Calculated properties

Q: What does rVV10 give for La3Tl3SeS2Te3 (space group Cm) (remark: doubtful: it includes the strain energy of another functional's geometry)?
A: The energy of mixing from LaTlSeTe and LaTlSTe in the R3m structure is 0.496 meV/atom.

Task: estimate the optB86b-vdW result for monoclinic MoSc₂C₂ (space group C2/c) (remark: doubtful: it includes the strain energy of another functional's geometry).
Answer: formation energy -0.57 eV/atom

Q: What does DFT-PBEsol give for cubic PtCa₆O₈ (space group Fm3̄m)?
A: The elastic constant C44 is 55.82 GPa, the Poisson's ratio (Hill average) is 0.255, the longitudinal speed of sound in a polycrystal is 6.629 km/s, the transverse speed of sound in a polycrystal is 3.799 km/s and the elastic Debye temperature is 523.7 K.

Task: estimate the DFT-r2SCAN result for Ba2SrAs2 (space group P-3m1) (-1.5% biaxial strain in the (0001) plane).
Answer: volume 36.3 Å³/atom

Q: What does PET-OMAD-S (machine-learned potential) give for Ga4Al2As3P3 (space group P3m1)?
A: The formation energy is -0.38 eV/atom.

Task: estimate the r2SCAN+D3(BJ) result for tetragonal AlTi₄ (space group I4/m) (on the lattice of Zr4Al).
Answer: magnetic moment 0.41 μB/atom

Q: What does DFT-PBEsol give for hexagonal InPtTi (space group P6₃/mmc)?
A: The lowest optical phonon at the zone centre (negative if imaginary) is 60.76 cm⁻¹, the resistivity from phonons at 300 K (in the basal plane) is 56.85 μΩ cm, the resistivity from phonons at 300 K (along c) is 19.02 μΩ cm, the electron-phonon coupling constant λ is 0.592 and the electrons' mean free path at 300 K is 3.650 nm.

Q: What does LAK give for tetragonal Zn₂Ni₃Mo (space group P4/mmm) (remark: doubtful: it includes the strain energy of another functional's geometry)?
A: The formation energy is -0.07 eV/atom.

Q: What does PBEsol+DMFT give for tetragonal RhCo₄ (space group I4/m) (+2% biaxial strain in the (001) plane, other dimensions held)?
A: The largest lasting moment of a d shell in the paramagnet is 1.021 μB, the largest instantaneous moment of a d shell is 1.721 μB and the mass enhancement of the quasiparticles is 2.727.

Q: What does DFT-HSE06 give for tetragonal In₃MgBa (space group I4̄m2) (+0.5% biaxial strain in the (001) plane)?
A: The calculated band gap is 0.00 eV.

Task: estimate the DFT-HSE06 result for tetragonal ZnLu₂La (space group P4mm).
Answer: elastic Debye temperature 198.4 K

Q: What does DFT-HSE06 give for SrAu2Si2 (space group I4/mmm) (on the lattice of LaAu2Si2) (remark: without LO-TO splitting)?
A: The highest zone-center phonon is 403 cm-1.

Task: estimate the LAK result for tetragonal NbPbNO₂ (space group I4cm) (remark: doubtful: it includes the strain energy of another functional's geometry).
Answer: formation energy -1.81 eV/atom

Q: What does DFT-PBEsol give for Sn6STe5 (space group C2/m)?
A: The density is 6.435 g/cm³, the mean distance to the nearest neighbour is 3.048 Å, the lattice constant a is 22.73 Å, the lattice constant b is 4.388 Å, the lattice constant c is 7.582 Å and the β of the conventional cell is 109.4 °.

In the lab, unstrained PdMn (P4/mmm) shows a band gap of 0 eV (metallic, no gap).
Task: estimate the mBEEF result for B2 PdMn (space group Pm3̄m) (-1% biaxial strain in the (110) plane) (remark: not the ground state).
Answer: calculated band gap 0.00 eV

Task: estimate the DFT-PBEsol result for trigonal Ge₆SiC (space group P3m1) (-0.75% biaxial strain in the (0001) plane).
Answer: volume 19.4 Å³/atom

When Ga0.75Al0.25N (alloy, amorphous) is measured, the optical gap is 4.1 eV (film, from transmission cutoff near 300 nm, UV-visible transmission).
Task: estimate the DFT-HSE06 result for tetragonal ordered Ga₀.₇₅Al₀.₂₅N (space group I4̄2m) (-4.5% uniaxial strain along [001]).
Answer: calculated band gap 3.60 eV

Task: estimate the DFT-HSE06 result for orthorhombic Sn₂ZrC₃ (space group Imm2).
Answer: calculated smallest direct gap 1.991 eV

Q: What does DFT-r2SCAN give for monoclinic FrBrCl (space group C2/m) (at 1 GPa)?
A: The lowest optical phonon at the zone centre (negative if imaginary) is 18.69 cm⁻¹, the mean electronic relative permittivity is 3.335 and the long-wavelength refractive index (mean over directions) is 1.826.

Q: What does DFT-HSE06 give for Cd2Mg3ZnSe6 (space group P1)?
A: The electron effective mass is 0.17 m_e.

Task: estimate the DFT-PBEsol result for Ru4CoAl5 (space group P4/mmm).
Answer: density of states within about 0.2 eV of the Fermi level 0.716 states/eV per atom, shear modulus (Hill average) 113.8 GPa, Young's modulus (Hill average) 290.0 GPa, elastic constant C11 327.5 GPa, elastic constant C12 154.2 GPa and elastic constant C13 154.1 GPa

Q: What does rVV10 give for ZrSHCl (space group R3m) (remark: without LO-TO splitting)?
A: The highest zone-center phonon is 1296 cm-1.

Task: estimate the r2SCAN0 result for rhombohedral germanium telluride.
Answer: calculated smallest direct gap 1.691 eV

Q: What does rigid-ion Morse (force field) give for hexagonal barium oxide (BaO) (space group P6₃mc) (remark: doubtful: it relaxed to a cell whose proportions differ from the given one's by over 8%)?
A: The volume is 24.5 Å³/atom.

Q: What does DFT-r2SCAN give for cubic GaMn₂Re (space group Fm3̄m) (remark: doubtful: the cells may be in different spin or electronic states, so their differences needn't come from the stated change; without LO-TO splitting)?
A: The highest zone-center phonon is 322 cm-1.

Q: What does DFT-PBEsol give for ZnGa4P4S (space group R3m)?
A: The elastic Debye temperature is 418.4 K.

Task: estimate the rev-vdW-DF2 result for triclinic ScBr₂Cl (space group P1).
Answer: calculated band gap 2.95 eV

Q: What does N12 give for tetragonal GaInCd₃MgCa₆ (space group I4mm)?
A: The density of states within about 0.4 eV of the Fermi level is 0.617 states/eV per atom.

Task: estimate the DFT-PBEsol result for tetragonal AuSr₂ (space group I4/mmm).
Answer: formation energy -0.49 eV/atom

Q: What does optB88-vdW+SOC give for double perovskite CoFeLa₂O₆ (space group R3̄)?
A: The largest spin moment on one atom is 3.572 μB and the largest orbital moment on one atom, in size is 0.041 μB.

Task: estimate the DFT (LDA) result for cubic NbTa₃Rb₄O₁₂ (space group Im3̄m).
Answer: formation energy -2.94 eV/atom

Q: What does DFT-PBEsol give for orthorhombic CdLiRbSeS (space group C222₁)?
A: The static dielectric constant is 11.1.